Simulation summary

| compound | symmetry | system | theory | remark | result |
|---|---|---|---|---|---|
| orthorhombic V₂MnIr₃ | Cmmm | - | DFT (r2SCAN) | - | Vzz(Mn) 0.29 ×10²¹ V/m²; EFG asymmetry parameter η at the Mn site 0.27 |
| Ba2Rh3Ir2B4 | Fmmm | 193Ir Mössbauer spectrum | DFT (r2SCAN) | - | quadrupole splitting ΔEQ of Ir 5.31 mm/s; Vzz(Ir) 34.4 ×10²¹ V/m²; EFG asymmetry parameter η at the Ir site 0.05 |
| cubic Cd₂Re₂O₇ | Fd-3m | - | vdW-DF3-opt2 | - | total magnetic moment per atom 0.00 μ_B/atom |
| a-Nb₂O₅ | - | cobalt incorporated on the niobium site (Co_Nb) | hybrid DFT (HSE06) | this method failed its lab check; a learned potential made the glass; the carrier often lies away from the defect | standard deviation of the (-3/-4) charge transition level above the VBM across sites 0.29 eV |
| AuCu3 on AlGaN2(0001) | - | - | r2SCAN with HSE06 band edges | this method failed its lab check | Schottky barrier height for electrons 1.71 eV; Schottky barrier height for holes 2.48 eV |
| orthorhombic Na₂Li₂B₂O₅ | Cmcm | at 300 K | DFT (r2SCAN) | - | a-axis lattice thermal conductivity 4.9 W/(m·K) |
| RbGd2F7 | Cmmm | - | r2SCAN+SOC | - | μ_orb of Gd (spins ∥ b) 0.015 Bohr magnetons; m_orb(Gd) for M ∥ a 0.015 Bohr magnetons |
| orthorhombic Ba₃Au₂In₉ | Immm | Mössbauer hyperfine parameters of 197Au | DFT (r2SCAN) | - | quadrupole splitting ΔEQ of Au -0.85 mm/s; Vzz(Au) -7.42 ×10²¹ V/m²; EFG asymmetry parameter η at the Au site 0.68 |
| hexagonal KCr₃Se₃ | P6₃/m | - | r2SCAN+SOC | - | orbital moment of Se for c-axis magnetisation 0.004 Bohr magnetons |
| monoclinic Tl₃Np₂TiS₆ | C2/m | - | r2SCAN shifted to the HSE06 gap | - | α at 589 nm (direct transitions only) 16 per μm |
| monoclinic VRhPt | C2/m | - | DFT (r2SCAN) | - | Vzz(Pt) 5.56 ×10²¹ V/m²; EFG asymmetry parameter η at the Pt site 0.55 |
| hexagonal Rb₂Se₂ | P-62m | - | r2SCAN+rVV10 and r2SCAN | - | electron polaron effective mass 0.93 mₑ |